Q: What does r2SCAN+rVV10 give for C10H10Cl2N2Pd (No. 12)?
A: The average distance from the Cl site to the atoms in its nearest-neighbour shell is 2.327 Å.